Simulation summary

Compound & Symmetry & Case & expt. & Theory & Remark & CBM effective mass [m_0] \\
\hline
C3HClS3 & P21/c & - & - & r2SCAN+D3(BJ) & - & 2.63 \\
NiCdF6 & R-3 & - & - & mBJ & - & 5.41 \\
orthorhombic Ga2B2N3As & Imm2, No. 44 & on the lattice of Al2B2N3As & - & rev-vdW-DF2 & - & 0.82 \\
NaLaHf2O6 & R3 & - & - & DFT (r2SCAN) & - & 1.15 \\
trigonal S & P3_221, No. 154 & at 1 GPa & - & PBEsol+D3(BJ) & - & 0.65 \\
matlockite-type BaFBr & P4/nmm, No. 129 & - & - & WC & - & 0.51 \\
ZnVPO6 & Cm & - & - & DFT (r2SCAN) & doubtful & 2.32 \\
coesite (SiO2) & C2/c & - & SiO2 (amorphous): electron mass 0.5 m_e (film, tunnelling effective mass, thermally grown thin oxide, Fowler-Nordheim tunnelling) & DFT (r2SCAN) & - & 0.47 \\
monoclinic Sr2Ge3O8 & C2/m, No. 12 & - & - & DFT-LDA & - & 0.35 \\
tetragonal Al4CN2Se & I-42m, No. 121 & - & - & PBEsol+D3(BJ) & - & 0.21 \\
MgCl2 & - & two-dimensional structure & - & WC & doubtful: the differences between the cells may be largely numerical noise or rounding & 0.38 \\
C16H10ZnN4O2 & P-1 & - & - & rVV10 & doubtful & 4.25 \\